HSE12 run on Ti4SnBiN2 in P-6m2, hexagonal, (11-20) surface plane, 4.8 Å thick finished: calculated VBM–CBM gap = 0.00 eV
DFT-HSE06 run on ordered Ta0.5Nb0.5N in P-62m, hexagonal, (10-10) surface plane, 10.3 Å thick (remark: doubtful: it includes the strain energy of another functional's geometry) finished: surface energy σ = 3.49 J/m²
DFT-r2SCAN run on PtCuAl6 in Pmmm finished: lattice constant a = 2.776 Å, lattice constant b = 5.621 Å, unit-cell parameter c = 7.671 Å
DFT-HSE06 run on SrSiO3 in Pm-3m, cubic, Si-site Au (Au(Si)), 1 in every 8 substituted (remark: doubtful: it includes the strain energy of another functional's geometry) finished: substitutional energy = 11.36 eV
DFT-HSE06 run on SrAuAs in I41md, tetragonal, (110) surface plane, 4.6 Å thick (remark: doubtful: it includes the strain energy of another functional's geometry) finished: surface energy σ = 0.62 J/m²
AM05 run on HfTa4VC4 in P2/m, monoclinic finished: DOS within ~0.4 eV of E_F = 0.328 states/eV per atom
HISS run on Cd2SnS2Se in P3m1, trigonal, (11-20) surface plane, 4.0 Å thick finished: calculated VBM–CBM gap = 3.21 eV
DFT-HSE06 run on Ge4Se7O in P1 finished: mean separation ⟨d⟩ between selenium and its 2 closest neighbors = 2.368 Å
DFT-PBEsol run on IrB3 in P-6m2, hexagonal, (11-20) surface plane, 4.4 Å thick finished: DOS within ~0.2 eV of E_F = 0.433 states/eV per atom
PET-OMAD-S (machine-learned potential) run on Rh3Bi2S2 in I213, cubic, S-site P (P(S)), 1 in every 8 substituted finished: substitutional energy = 0.31 eV
DFT-r2SCAN run on CoCu2Al4 in R-3m, rhombohedral, (11-20) surface plane, 5.5 Å thick finished: magnetic moment per atom = 0.19 Bohr magnetons per atom
DFT-PBEsol run on MgLa2FeSe6 in R-3 finished: calculated density = 6.146 g/cm3, mean nearest-neighbour (NN) spacing = 2.540 Å, lattice constant a = 7.264 Å, unit-cell parameter c = 14.75 Å, mean separation ⟨d⟩ between selenium and its 2 closest neighbors = 2.524 Å
PBEsol+D3(BJ) run on NaSrBi in P-62m, hexagonal, (10-10) surface plane, 21.6 Å thick finished: ionization potential (IP) = 2.97 eV
GFN1-xTB (tight binding) run on CGeSi3 in Imm2 finished: atomic volume = 17.2 Å³ per atom
MACE-MPA-0 (machine-learned potential) run on YScIr in P-62m, hexagonal, (10-10) surface plane, 18.3 Å thick finished: surface energy σ = 1.08 J/m²
PET-MAD-S 1.6 (machine-learned potential) run on Nb4SbSe8 in F-43m, cubic finished: heat of formation = -0.82 eV atom⁻¹
EV93 run on Sc2S2Te in Immm, orthorhombic, (010) surface plane, 10.1 Å thick finished: ionization potential (IP) = 5.21 eV
HSE12s run on CaLaCuGa in F-43m, cubic, (110) surface plane, 5.1 Å thick (remark: doubtful: it includes the strain energy of another functional's geometry) finished: surface energy σ = 0.78 J/m²
DFT-r2SCAN run on Ni6In2N in Fm-3m, cubic finished: DOS within ~0.2 eV of E_F = 0.580 states/eV per atom
PET-OMat-S+D3(BJ) (machine-learned potential) run on MgAl2Se2Te2 in C2 finished: Debye temperature Θ_D from the average sound velocity = 223.1 K
DFT-HSE06 run on InGa6AlN8 in F-43m, cubic, neutral interstitial Ga (Ga(i)), 32-atom simulation cell, with respect to the elemental phases (remark: doubtful: it includes the strain energy of another functional's geometry) finished: formation energy E_f = 8.86 eV
rev-vdW-DF2 run on Sc3RhIn3Sn2 in P-62m, hexagonal, (10-10) surface plane, 12.7 Å thick finished: DOS within ~0.2 eV of E_F = 0.550 states/eV per atom
DFT-r2SCAN run on BaAuP in P63/mmc, Sn substituting for P, 5.56% Sn finished: DOS within ~0.4 eV of E_F = 0.140 states/eV per atom
HISS run on Ca3YZr2N6 in C2/m, (010) surface, 5.0 Å film (remark: doubtful: it includes the strain energy of another functional's geometry) finished: surface energy σ = 2.53 J/m²
DFT-r2SCAN run on Ba2Cu4Zn5 in C2/m, monoclinic, (001) surface plane, 6.2 Å thick finished: mean nearest-neighbour (NN) spacing = 2.589 Å, slab thickness between the outermost nuclei = 5.543 Å, minimum atomic pair distance r_min = 2.365 Å
DFT-PBEsol run on CoAg3Al4 in C222 (remark: doubtful) finished: optical constant n at 193 nm = 0.907
WC run on SrPdAs in P63/mmc, Cd substituting for Pd, 1 in 8 finished: DOS within ~0.4 eV of E_F = 0.510 states/eV per atom
MACE-MPA-0 (machine-learned potential) run on Sn5Ge7 in P-4m2, tetragonal, Ge-site Sb (Sb(Ge)) (site 4 of 4), 1 in every 14 substituted finished: substitutional energy = 0.23 eV
DFT-r2SCAN run on GaAl5As3Sb3 in Pm, monoclinic, Al-site Ti (Ti(Al)) (site 2 of 5), 1 in every 20 substituted finished: total spin moment m_s of the cell = 1 Bohr magnetons, max. atomic spin moment m_s = 0.891 Bohr magnetons
PBEsol+DMFT run on LaRhPtAl2 in P4/nmm, (100) surface, 6.5 Å film finished: largest long-lived d-shell local moment in the paramagnetic state = 0.053 Bohr magnetons, largest instantaneous d-electron local moment = 1.153 Bohr magnetons, m*/m_band = 1.023
HLE16 run on SrPb2F6 in Immm, orthorhombic, (001) surface plane, 12.4 Å thick finished: electron affinity (EA) = 1.98 eV
DFT (LDA) run on TiV3O8 in Pm, monoclinic, neutral vanadium vacancy (Vac(V)) (site 1 of 3), 24 atoms per supercell finished: total spin moment m_s of the cell = 0.996 Bohr magnetons, max. atomic spin moment m_s = 0.410 Bohr magnetons